- a-ZnSnO3, reaction Zn-O + H2 → Zn-H + H-O of one molecule with one Zn-O bond, at one 1.99 Å bond picked as typical, with the attacked Zn bonded to 4 O, and the leaving O to 4 Zn at angles of 90°, 109° and 113° to the bond, in the product: r²SCAN+rVV10 (remark: a learned potential made the glass; other bonds change too; reducing the cations instead may be far more favourable) Bader effective charge of the Zn being attacked 1.18 e, net atomic charge of the leaving O from Bader analysis -1.26 e, net Bader charge on the reacting molecule's attacking H -0.36 e, atoms-in-molecules (AIM) net charge of the transferred hydrogen 0.60 e